{"formula": "Ti3NbAl4", "sg": "Pm, #6", "xc": "rSCAN", "remark": "doubtful: it includes the strain energy of another functional's geometry", "energy of mixing from TiAl and NbAl in the Pnma structure [meV/atom]": -6.768}